{"formula": "FeAsO4", "sg": "P3_121", "xc": "DFT-HSE06", "calculated energy gap [eV]": 4.5}